GW (G0W0@r2SCAN) gives ZrRu2Si (Fm-3m) (-3% uniaxial strain along [001]) a computed band gap of 0.46 eV.

HSE06 hybrid DFT gives Ba4SbICl4 (Cm) a computed band gap of 2.25 eV.

HISS+SOC predicts that In7As2P5 (R3m) has a computed band gap of 1.17 eV.

DD-PBE0+SOC gives CsKRbLaI6 (R3) a computed band gap of 5.98 eV.

HSE06 hybrid DFT gives Cu2GeSTeSe (P21) (on the lattice of Cu2SnSTeSe) a computed band gap of 0.59 eV.

DD-RSH-CAM gives Ga5Al3N8 (P3m1) a computed band gap of 4.44 eV.

HSE06 hybrid DFT gives Ca2Sn3O8 (C2/m) (at 15 GPa) a computed band gap of 4.85 eV.

r2SCAN meta-GGA predicts that Ga3Al2N2P3 (R3m) has a computed band gap of 0.00 eV.

HSEsol+SOC predicts that Ca2PdAgP2 (P-6m2) has a computed band gap of 0.00 eV.

HSE06 hybrid DFT predicts that Mg2STe (P3m1) (-1% uniaxial strain along [0001]) has a computed band gap of 2.45 eV.

RS-DDH gives zinc-blende AlAs (F-43m) a computed band gap of 2.13 eV. When it is measured, the band gap is 2.16 eV (298 K).

evGW0@PBEsol predicts that Sr2NBr (R3m) (on the lattice of Ca2NBr) has a computed band gap of 2.92 eV.